First-principles data

Crystal & System & Theory & d$_{avg}$(Tb–C) [Å] & Minimum intermolecular C–H distance [Å] & Shortest intermolecular C···C distance [Å] & Shortest intermolecular H···H distance [Å] \\
\hline
solid Tb(C5Me5)2(allyl) & molecular crystal in the I$\bar{4}$ structure, primitive cell of 4 formula units & rev-vdW-DF2 & 2.653 & 2.59 & 3.31 & 2.34 \\